Computed values

Compound, Symmetry, System, Method, Surface energy γ [J m-2]
Sc2NiBi2, R3m, "(01-15) surface, no spin", r2SCAN+rVV10, 1.2
cubic Cs2Sn2W3O12 (cesium tin tungsten oxide), "P213, cubic", (100) slab, r2SCAN, 0.2